Calculated properties

With r2SCAN+rVV10, we obtain for an aniline adsorbate on the otherwise clean GaP(110) surface (adsorbed as the whole molecule, 0.80 per square nanometre) a minimum N-Ga distance between adsorbate N and surface Ga of 2.12 Å, a largest-magnitude change in C-N bond length on adsorption (signed) of 0.048 Å, a largest-magnitude change in N-H bond length on adsorption (signed) of 0.021 Å and a largest change in C-C bond length on adsorption of -0.010 Å.